Calculated properties

| Formula | Symmetry | Case | Functional | Remark | Result |
|---|---|---|---|---|---|
| N vacancy near the SiO2/Si3N4 interface | - | distance to interface 1 = 0.7 Å, in a-Si3N4, Si coordination number 3 | HSE06 | one site in one model; a metastable level; this method missed its lab check | Et − Ev (0/-1), a-Si3N4 2.78 eV; thermodynamic transition level (0/-1), energy below the conduction band minimum of amorphous Si3N4 1.67 eV; Et − Ev (0/-1), a-SiO2 5.20 eV; thermodynamic transition level (0/-1), energy below the conduction band minimum of amorphous SiO2 2.28 eV |
| gaseous FeF3⁻ | - | quintet, anion of: iron trifluoride | ωB97X-D3(BJ) | - | ω_1 (harmonic, 6 modes in ascending order) 139 cm⁻¹; ω_2 (harmonic, 6 modes in ascending order) 146 cm⁻¹; ω_3 (harmonic, 6 modes in ascending order) 170 cm⁻¹; ω_4 (harmonic, 6 modes in ascending order) 502 cm⁻¹; ω_5 (harmonic, 6 modes in ascending order) 550 cm⁻¹; ω_6 (harmonic, 6 modes in ascending order) 551 cm⁻¹ |
| amorphous phase of In-Ga-Zn-O with 2:1:2 cation stoichiometry | - | O atom (neighbours Zn at 1.91 Å (which has 4 O), Zn at 1.99 Å (3 O), In at 2.10 Å (6 O), Zn at 2.13 Å (5 O); 2.97 Å from the defect) at interstitial H (charge -1; as H on metal; nearest metals Zn at 1.6 Å, Zn at 1.7 Å, Ga at 2.8 Å, Zn at 3.3 Å and Ga at 3.3 Å) | r²SCAN | not checked against measurements; a learned potential made the glass; usually not the lowest form at this charge; without the cell's charged background, about 0.2 eV higher per unit of positive charge; with the core hole its sign may differ | initial-state O 1s binding energy relative to the average for oxygen in the defect-free film 0.08 eV; O 1s binding energy shift in the initial-state approximation, relative to the same atom without the defect 0.21 eV |
| ordered inverse spinel Zn2SnO4 | P4122 | Br atom occupying an O lattice site, 8d lattice site, coordination shell of 3 zinc and 1 tin atoms, mean neighbour distance 2.04 Å | DD-RSH-CAM | - | shortest Br–Zn bond length, q = +1 2.48 Å; off-centre displacement of the Br atom at charge +1 0.41 Å |
| amorphous In-Ga-Zn oxide (In:Ga:Zn = 5:1:6) | - | H atom (neighbours Zn at 1.71 Å (which has 4 O); nearest O at 2.17 and 2.43 Å) with the most spin in its sphere at an O vacancy holding two H (charge +1; as two H on metals; the missing O was bonded to 2 In and 1 Ga; nearest metals Ga at 1.7 Å, In at 2.1 Å, Zn at 3.1 Å, In at 3.3 Å and Zn at 3.3 Å) | r²SCAN | a learned potential made the glass; the structure isn't a minimum in HSE06; this form is never the stable one in HSE06 | s contribution to the local spin moment in the PAW sphere 0.229 electrons |
| a Si vacancy near the interface of SiO2 on 4H-SiC(11-20) | - | 3.8 Å into the 4H-SiC from interface 2, at a site bonded to 4 C | HSE06 | one site in one model | net magnetic moment (spin only) in charge state -4 0.00 Bohr magnetons; shortest C-C distance across the vacancy in charge state -4 3.33 Å |
| gaseous ReH3 | - | name: rhenium trihydride | CCSD(T)//ωB97X-D3(BJ) | not checked against measurements; the ion may have a lower form | VDE (anion) 1.40 eV |
| clean (0001) facet of Ru | - | reaction C2H5S* → C2H4 + SH* at a full inhibitor layer of ethanethiol (bound by EtSH → C2H5S* + ½ H2; 6.3 per nm²), simulation cell cross-section 1.57 nm² | optB88-vdW//r2SCAN+rVV10 | r2SCAN+rVV10 missed its lab check on layers' densities and losses; a higher saddle may lie on the way; the path was followed in a higher electronic state; the saddle covers only part of the step | energy barrier to reaction 1.60 eV |
| (111) face of platinum with one arsenic atom incorporated substitutionally in its first atomic layer | - | - | BEEF-vdW on rescaled rev-vdW-DF2 geometries | the same calculation in rev-vdW-DF2 missed its lab check on pure metals | formation energy of substitutional As at the Pt site relative to AsH3(g) − 3/2 H2(g) and Pt(s) -1.55 eV; ΔE_seg (this site minus the equivalent site at 4.6 Å depth) -0.69 eV |
| polar orthorhombic (Pca21) Hf0.5Zr0.5O2 with Y on 6.25% of the cation sites and compensating vacancies on 1.56% of the O sites | - | clamped to the polar phase's (001) plane at -3% biaxial strain, in its own lowest orientation, one quasi-random Hf15Zr15Y2O63 cell | r2SCAN+rVV10 | - | effective coordination number around O 3.4; average bond distance of O to its bonded neighbors 2.131 Å |
| adlayer of chd on Rh(211) | - | 1.07 nm² cell, chd: 1,3-cyclohexadiene | rev-vdW-DF2 | - | eΦ at an adsorbate coverage of 0.9 per nm² 4.39 eV; mean Bader partial charge summed over each adsorbate, at 0.9 adsorbates per square nanometer -0.05 e; eΦ at an adsorbate coverage of 1.9 per nm² 3.97 eV; mean Bader partial charge summed over each adsorbate, at 1.9 adsorbates per square nanometer -0.12 e; eΦ at an adsorbate coverage of 2.8 per nm² 3.68 eV; mean Bader partial charge summed over each adsorbate, at 2.8 adsorbates per square nanometer -0.20 e |
| Cu3Au-type TiIr3 | - | - | LAK | not checked against measurements | spin-summed Fermi surface area 36.3 Å⁻²; vF (Fermi-surface average) 5.86 ×10⁵ m/s; density of states at the Fermi level 0.688 states/(eV atom) |
| bare Ir(111) | - | surface Ir atom (bonded to 9 Ir, and to P of the adsorbate; 0.1 Å above the adsorbate-free surface's top heavy atom) beside intact adsorbed PH3, coverage 0.98 per nm² | r2SCAN ΔSCF on r2SCAN+rVV10 geometries | its lab check passed, but had no case like this; at best metastable, as a reacted form is lower | Ir 4f7/2 binding energy (referenced to the Fermi level, calibrated to one measured line) 60.73 eV; Ir 4f7/2 relative binding energy (substrate line set to zero) -0.08 eV; initial-state component of the Ir 4f7/2 binding energy shift with respect to the substrate line -0.34 eV; core-hole screening contribution to the Ir 4f7/2 BE shift relative to the substrate signal 0.26 eV |
| amorphous In-Ga-Zn oxide (In:Ga:Zn = 1:1:2) | - | In atom (bonded to 5 O; 3.76 Å from the defect) at an O vacancy holding one H (charge +1; as H on metal; the missing O was bonded to 1 In and 2 Zn; nearest metals Zn at 1.8 Å, In at 2.0 Å, Zn at 2.8 Å, Zn at 2.9 Å and Zn at 3.0 Å) | r²SCAN | not checked against measurements; a learned potential made the glass; without the cell's charged background, about 0.2 eV higher per unit of positive charge; with the core hole its sign may differ | initial-state In 1s binding energy relative to the average for indium in the defect-free film 0.09 eV; In 1s binding energy shift in the initial-state approximation, relative to the same atom without the defect 0.00 eV |
| Si(100)-(2×1):F with one F per dimer atom | - | etch step (*Si)2(*SiF)SiF + MeOH(g) → (*Si)2(*SiF)Si(OCH3) + HF(g) (MeOH replacing F), supercell cross-section 1.18 nm² | rev-vdW-DF2//r2SCAN+rVV10 | not checked against measurements | energy change on adsorption of the intact reactant (negative if bound) -0.51 eV; ΣE(isolated products) − ΣE(isolated reactants) 0.10 eV; ΔE_rxn from isolated reactants to adsorbed products (before desorption) -0.44 eV; desorption energy of the gas-phase product 0.54 eV |
| wz-GaN with a cation-site La concentration of 16.7% | - | (0001)-oriented film at +1% biaxial strain, single Ga40La8N48 special quasirandom structure | r²SCAN | not checked against measurements | k_t² 2.6 % |